{"formula": "Ge2 Sb1 Sc1 Se5", "sg": "No. 156", "xc": "LDA", "bulk modulus [GPa]": 54}
{"formula": "Au1 O2 V1", "sg": "No. 166", "xc": "PBE", "density of states within about 0.2 eV of the Fermi level [states/eV per atom]": 0.460, "mean Fermi velocity [10⁵ m/s]": 3.140, "spin polarisation near the Fermi level [%]": 83.05}